Computed values

chalcopyrite cadmium tin arsenide, Al_Cd center, 1 in 8 by r2SCAN (remark: doubtful) → substitution energy -0.14 eV
Li2In2STe3 (C2), Sb substituting for Te (site 1 of 2), 1 in 12 by PET-OMat-S (machine-learned potential) → substitution energy 1.50 eV
Ga₈Te₃Se₄S (P1, triclinic), Bi_Se center (site 3 of 4), 1 in 8 by rVV10 → substitution energy 1.78 eV
YRhH6 (R-3m), Sr substituting for Y, 1 in 8 by PET-OMat-S (machine-learned potential) → substitution energy 0.58 eV
SrGa₆ (P4/mmm, tetragonal), Hg_Ga center (3-fold site), 1 in 24 by PBEsol+D3 (remark: doubtful: it includes the strain energy of another functional's geometry) → substitution energy -0.01 eV
PtPdTe3S, Cu substituting for Pt in a sheet, 1 in 4 by HSE06 (remark: doubtful: it includes the strain energy of another functional's geometry) → substitution energy 1.74 eV
Pt₄PdNi₃Ge₈ (Cm, monoclinic), Cu_Ni center (site 3 of 3), 1 in 6 by PBEsol → substitution energy 0.97 eV
Nb₃Al₂C (P4₁32, cubic), P_C center, 1 in 4 by optB88-vdW (remark: doubtful: it includes the strain energy of another functional's geometry) → substitution energy 0.43 eV
ZnNi₂Se₄ (I4₁/amd, tetragonal), Ga_Zn center, 1 in 4 by r2SCAN → substitution energy 0.03 eV
InGaZnO₄ (IGZO) (R3m, rhombohedral), Nb_In center, 1 in 4 by WC (remark: doubtful: it includes the strain energy of another functional's geometry) → substitution energy -0.90 eV
ordered Sc₁.₅In₀.₅N (P6₃/mmc, hexagonal), C_N center, 1 in 12 by PBEsol → substitution energy 2.77 eV
LiFeAs₂O₇ (C2, monoclinic), Bi_As center, 1 in 6 by r2SCAN → substitution energy 2.59 eV